DFT results

We ran r²SCAN+rVV10 on monoclinic germanium monoarsenide and found that its K0 is 34 GPa. We ran r²SCAN on monoclinic Zr₂RhCu [P2₁/m, #11] and found that its K0 is 143 GPa. When orthorhombic Sc₃NiC₄ [Immm, #71] is calculated with r²SCAN, the K0 is 185 GPa. We ran r²SCAN+U on monoclinic K₂MnV₄O₁₂ [P2₁/c, #14] and found that its K0 is 32 GPa. We ran r²SCAN on TiCuIn [Cmcm] and found that its K0 is 110 GPa. We ran r²SCAN on orthorhombic Sc₁₂Ni₅Sb [Immm, #71] and found that its K0 is 80 GPa. We ran r²SCAN+rVV10 on cubic Ti₂ReHg [Fm3̄m, #225] and found that its K0 is 186 GPa. When hexagonal Ba₃As₂P [P6̄2m, #189] is calculated with r²SCAN, the K0 is 37 GPa. We ran r²SCAN on Pa3Ru7P4 [C2/m] and found that its K0 is 226 GPa. When NaCl-type lutetium monosulfide is calculated with r²SCAN, the K0 is 111 GPa. We ran r²SCAN+rVV10 on chalcopyrite MgSnP₂ and found that its K0 is 67 GPa. When tetragonal CaLaAlO₄ [I4mm, #107] is calculated with r²SCAN, the K0 is 169 GPa.